DFT results

| formula | symmetry | case | functional | remark | result |
|---|---|---|---|---|---|
| triclinic Ga27As26N | P1 | point defect Cr(Ga) | the study of a defect in HSE06 (in r2SCAN's lattice) | - | acceptor transition level of the defect above the valence band maximum (HSE06) 0.56 eV; deepest defect transition level measured from the nearer of the VBM and CBM (HSE06) 0.50 eV |
| zinc-blende gallium arsenide | - | point defect Mn(Ga) | the study of a defect in HSE06 (with r2SCAN's lattice and size correction) | - | acceptor transition level of the defect above the valence band maximum (HSE06) 0.30 eV; deepest defect transition level measured from the nearer of the VBM and CBM (HSE06) 0.30 eV |
| monoclinic Be2Sn2As3P | C2 | point defect Ti(Sn) | the study of a defect in HSE06 (with r2SCAN's lattice and size correction) | - | acceptor transition level of the defect above the valence band maximum (HSE06) 0.69 eV; deepest defect transition level measured from the nearer of the VBM and CBM (HSE06) 0.68 eV |
| orthorhombic Y2Mo3O12 | Pbcn | Sn on Y's site | the study of a defect in HSE06 (with r2SCAN's lattice and size correction) | - | acceptor transition level of the defect above the valence band maximum (HSE06) 4.08 eV; deepest defect transition level measured from the nearer of the VBM and CBM (HSE06) 1.49 eV; tin donor binding energy below the conduction band edge with the HSE06 hybrid functional 1.49 eV |
| rhombohedral HgInAsSe | R3m | point defect N(Se) | a hydrogen-like model (on r2SCAN+rVV10's band mass) | a hydrogen-like estimate | acceptor transition level of the defect above the valence band maximum (HSE06) 0.02 eV; deepest defect transition level measured from the nearer of the VBM and CBM (HSE06) 0.02 eV |
| ilmenite lithium niobate | - | point defect V(O) | the study of a defect in HSE06 (with r2SCAN's lattice and size correction) | - | acceptor transition level of the defect above the valence band maximum (HSE06) 4.66 eV; depth of the deepest anion vacancy level from the nearest band edge (HSE06) 1.61 eV; HSE06 donor ionization energy 1.61 eV |
| TmCuW2O8 | P2/c | interstitial Cl | the study of a defect in HSE06 (in r2SCAN's lattice) | 4f levels left out | acceptor transition level of the defect above the valence band maximum (HSE06) 0.43 eV; deepest defect transition level measured from the nearer of the VBM and CBM (HSE06) 0.43 eV |
| Ba7Bi4O | C2/m | interstitial S | the study of a defect in HSE06 (with r2SCAN+rVV10's lattice and size correction) | - | acceptor transition level of the defect above the valence band maximum (HSE06) 0.44 eV; deepest defect transition level measured from the nearer of the VBM and CBM (HSE06) 0.44 eV |
| ilmenite-type TlSbO3 | - | point defect F(O) | the study of a defect in HSE06 (with r2SCAN+rVV10's lattice and size correction) | - | acceptor transition level of the defect above the valence band maximum (HSE06) 2.23 eV; deepest defect transition level measured from the nearer of the VBM and CBM (HSE06) 1.09 eV; impurity donor depth below the bottom of the conduction band with the HSE06 hybrid functional 1.09 eV |
| beta-tantalum oxynitride | - | point defect H(i) | the study of a defect in HSE06 (with r2SCAN's lattice and size correction) | - | acceptor transition level of the defect above the valence band maximum (HSE06) 2.88 eV; deepest defect transition level measured from the nearer of the VBM and CBM (HSE06) 0.28 eV; HSE06 donor level of Hi below the conduction band minimum 0.28 eV; H⁺ interstitial formation energy at the valence band edge with respect to gas-phase H2 (HSE06 hybrid functional) -0.80 eV |
| monoclinic HfSi2O6 | C2/c | point defect F(O) | the study of a defect in HSE06 (with r2SCAN's lattice and size correction) | - | acceptor transition level of the defect above the valence band maximum (HSE06) 5.59 eV; deepest defect transition level measured from the nearer of the VBM and CBM (HSE06) 1.89 eV; impurity donor depth below the bottom of the conduction band with the HSE06 hybrid functional 1.89 eV |
| rhombohedral CdInPSe | R3m | point defect Mn(In) | the study of a defect in HSE06 (with r2SCAN+rVV10's lattice and size correction) | - | acceptor transition level of the defect above the valence band maximum (HSE06) 0.38 eV; deepest defect transition level measured from the nearer of the VBM and CBM (HSE06) 0.38 eV |
| Cd3BeSe4 | P-43m | Cu on Cd's site | the study of a defect in HSE06 (with r2SCAN+rVV10's lattice and size correction) | - | acceptor transition level of the defect above the valence band maximum (HSE06) 1.01 eV; deepest defect transition level measured from the nearer of the VBM and CBM (HSE06) 1.01 eV |
| tetragonal Al2BiAs | I-42d | point defect Mg(Al) | a hydrogen-like model (on r2SCAN's band mass) | a hydrogen-like estimate | acceptor transition level of the defect above the valence band maximum (HSE06) 0.03 eV; deepest defect transition level measured from the nearer of the VBM and CBM (HSE06) 0.03 eV |
| monoclinic Cu2Al2Se3S | C2 | point defect As(Se) | the study of a defect in HSE06 (with r2SCAN's lattice and size correction) | - | acceptor transition level of the defect above the valence band maximum (HSE06) 0.83 eV; deepest defect transition level measured from the nearer of the VBM and CBM (HSE06) 0.83 eV |
| orthorhombic Cu2MoO4 | Fddd | point defect Ta(Mo) | the study of a defect in HSE06 (with r2SCAN's lattice and size correction) | - | acceptor transition level of the defect above the valence band maximum (HSE06) 0.56 eV; deepest defect transition level measured from the nearer of the VBM and CBM (HSE06) 0.56 eV |
| triclinic Cu4Mo5O17 | P-1 | point defect P(Mo) | the study of a defect in HSE06 (with r2SCAN's lattice and size correction) | - | acceptor transition level of the defect above the valence band maximum (HSE06) 0.82 eV; deepest defect transition level measured from the nearer of the VBM and CBM (HSE06) 0.82 eV |
| triclinic Ca4ZrN4 | P-1 | point defect H(i) | the study of a defect in HSE06 (on r2SCAN+rVV10's structures) | - | acceptor transition level of the defect above the valence band maximum (HSE06) 1.70 eV; deepest defect transition level measured from the nearer of the VBM and CBM (HSE06) 0.47 eV; HSE06 donor level of Hi below the conduction band minimum 0.47 eV |
| Cu2HgSnTeS3 | Cm | Cu vacancy | a hydrogen-like model (on r2SCAN's band mass) | a hydrogen-like estimate | acceptor transition level of the defect above the valence band maximum (HSE06) 0.14 eV; deepest defect transition level measured from the nearer of the VBM and CBM (HSE06) 0.14 eV |